According to optB86b-vdW, a 5-layer stack of WS2 in AbA BcB CaC AcA BaB stacking (stacking notation starts at the bottom, capitals mark anions) (remark: not checked against measurements) has an interplanar spacing across the van der Waals gap between layers 1 and 2 from the bottom of 3.066 Å, an interplanar spacing across the van der Waals gap between layers 2 and 3 from the bottom of 3.065 Å, an interplanar spacing across the van der Waals gap between layers 3 and 4 from the bottom of 3.073 Å and an interplanar spacing across the van der Waals gap between layers 4 and 5 from the bottom of 3.066 Å.
At the DD-r2SCAN level, the (V_{Si}–Ga_{Si}) defect complex in silicon (μ_tot(q = 0) = 1 μB, μ_tot(q = -1) = 2 μB) (remark: the spin is unsure) shows a (-/0) charge transition level above the VBM of 0.61 eV and a (-/0) charge transition level below the CBM of 0.54 eV.
According to r2SCAN+rVV10, a 3-layer stack of MoS2 in AbA BcB CaC stacking (sites lettered from the bottom, anions in capitals, doped by two symmetric gates, carriers at 300 K, atoms held fixed, steps are vacuum above minus below, each extrapolated to the plane midway between the outermost atoms) (remark: this method missed its lab check) has an electrostatic potential difference across the stack at a hole concentration of 3×10¹³ cm⁻² of -54.2 mV, an electrostatic potential difference across the stack at a hole concentration of 1×10¹³ cm⁻² of -88.3 mV, an electrostatic potential difference across the stack at a hole concentration of 0.3×10¹³ cm⁻² of -103.4 mV, an electrostatic potential difference across the undoped stack of -110.3 mV, a ΔV at ne = 0.3×10¹³ cm⁻² of -74.4 mV and a ΔV at ne = 1×10¹³ cm⁻² of -39.9 mV.
According to HSE06 on r2SCAN geometries, a Zn atom (bonded to 4 O; 3.42 Å from the defect) at an O vacancy holding one H (charge +1; as H on metal; the missing O was bonded to 2 In, 1 Ga and 1 Zn; nearest metals Ga at 2.0 Å, In at 2.3 Å, Zn at 2.3 Å, In at 2.4 Å and Zn at 3.3 Å) in non-crystalline InGaZnO₄ (remark: such values missed their lab check; a learned potential made the glass) has a ⁶⁷Zn NQCC (C_Q) of 20.6 MHz.
At the PW6B95-D3(BJ)//ωB97X-D3(BJ) level, the gas-phase abstraction InF3 + CH3 → InF2 + CH3F shows a heat of reaction ΔH at 298 K of -52.4 kJ/mol.
According to r2SCAN+rVV10, a regular Ga-O bond near the interface of amorphous Al2O3 on amorphous InGaZn4O7 (0.3 Å into the amorphous InGaZn4O7 from interface 1, total charge 0, reaction: Ga-O + H2 → Ga-H + H-O) (remark: one path at one site in one model; an end point may not be fully relaxed; the products have a lower arrangement; not checked against measurements) has a back-reaction barrier, Eb,rev of 0.29 eV and a reaction energy (negative = exothermic) of 0.69 eV.
According to ωB97M-V//PBE0-D3(BJ), the gas-phase reaction InH2(NiPr2) → InH3 + iPrN=CMe2 (remark: not checked against measurements) has an enthalpy of activation at 298 K (one step) of 120.2 kJ/mol, a GTS − G_reactants at 298 K and 1 bar, single step of 122 kJ/mol, a GTS − G_reactants at 500 K and 1 bar, single step of 123 kJ/mol and a GTS − G_reactants at 700 K and 1 bar, single step of 123 kJ/mol.
At the scalar-relativistic PBE0 level, an isolated neutral H–Se atom pair (pair energy minus the sum of the isolated-atom energies, lowest state found) (remark: not checked against measurements) shows a pair potential V(r) at r = 1.2 Å of -2.094 eV.
According to transition-state theory on optB88-vdW//r2SCAN+rVV10, the reaction HfCp2Me2 → C12H15Hf* + H* (by C-H scission; HfCp2Me2 = bis(cyclopentadienyl)dimethylhafnium) on bare Pt(111) (1.07 nm² cell, gas at 10 Pa) (remark: r2SCAN+rVV10 missed its lab check on sticking probabilities; a lower, reacted state exists; its electronic state is in doubt; with estimated vibrations) has a base-10 logarithm of the per-site net rate in s⁻¹ at 150 °C, assuming no competing reactions of 4.1, a base-10 logarithm of the per-site net rate in s⁻¹ at 250 °C, assuming no competing reactions of 4.1, a base-10 logarithm of the per-site net rate in s⁻¹ at 350 °C, assuming no competing reactions of 4.1 and a base-10 logarithm of the per-site net rate in s⁻¹ at 450 °C, assuming no competing reactions of 4.0.
At the TASK on r2SCAN geometries level, fluorine-doped β-Ga₂O₃ (C2/m) at a doping level of 6.3×10²⁰ cm⁻³ (1.11% of the oxygen sites) (charge-neutral periodic doping, site bonded to 3 gallium atoms (1 tetrahedral), cell fixed to the undoped r2SCAN lattice, dopant site symmetry m, no spin-orbit interaction) (remark: not checked against measurements; another form is close in energy, and other methods may prefer it) shows a VBM shift upon doping, with host-core alignment of -0.018 eV, a valence-band-edge spectral weight after doping of 97 %, a fraction of the valence band edge state on fluorine of 0.0 %, a host-core-aligned shift of the conduction band minimum (CBM) with doping of -0.072 eV, a spectral weight retained by the conduction band edge of 99 % and a CBM weight on F of 0.3 %.
At the CCSD(T)//ωB97X-D3(BJ) level, the gas-phase ligand-exchange reaction BBr₃ + BH₃ → BHBr₂ + BH₂Br (remark: not checked against measurements; its basis overbinds saddles with such heavy atoms, so the barrier is probably too low) shows a TS enthalpy at 298 K relative to separated reactants (singlet pathway, step 2 of 2) of -23.0 kJ/mol.
At the LAK on r2SCAN geometries level, GaAs:Sn (F-43m, N_Sn = 6.9×10²⁰ cm⁻³, 3.12% of Ga sites) (neutral dopants in a periodic supercell, undoped r2SCAN lattice parameters, without SOC) (remark: not checked against measurements) shows a n/ND of 1.
According to r2SCAN meta-GGA, interstitial O in amorphous In-Ga-Zn-O with an In:Ga:Zn atomic ratio of 1:3:6 (site optimized at q = 0 to a peroxide unit, with Zn neighbors 1.92, 1.95 and 2.24 Å from one O and 1.98 and 2.10 Å from the other) (remark: a learned potential made the glass; not checked against measurements, and a related check on crystals missed; a single hole may be bound too weakly; one site in one model; includes a lasting rearrangement of the glass) has an effective electron correlation energy (U) of -0.32 eV.
According to r2SCAN+rVV10, polar o-HfO₂ with 6.25% of the cations replaced by Ti (lattice-matched to the polar phase's (001) plane under -1% biaxial strain, own minimum-energy orientation, cation disorder from a single Hf₃₀Ti₂O₆₄ SQS) (remark: not checked against measurements) has a short lattice constant of the pseudocubic cell of 4.949 Å, an intermediate pseudocubic lattice parameter of 5.060 Å and a pseudocubic long-axis length of 5.170 Å.
At the RPBE//r2SCAN+rVV10 level, the reaction Hf(NEtMe)4 → C12H31HfN4* + H* (by C-H scission, with further changes of bonds; Hf(NEtMe)4 = tetrakis(ethylmethylamido)hafnium) on bare C54-TiSi2(001) (1.57 nm² cell) (remark: r2SCAN+rVV10 missed its lab check on barriers; other bonds change too; the slab has a lower form) shows a transition-state level, with the zero of energy at the separated reactants of 1.45 eV.
At the r2SCAN ΔSCF on r2SCAN+rVV10 geometries level, an N atom (in C5H15N2Si; bonded to 2 C and Si; accepting an H bond from O) of the adsorbed product of the step O-H* + SiMe2(NMe2)2 → O-SiMe(NMe2)2* + CH4 on OH-terminated α-cristobalite SiO₂(101) bearing 4.9 single Si–OH groups per square nanometer (adsorbed at an areal density of 0.61/nm²) (remark: its lab check passed, but had no case like this; the product may have lower forms) shows a binding energy Eb of the nitrogen 1s level with respect to the vacuum level of the surface without adsorbates (calibrated to one measured line) of 404.44 eV.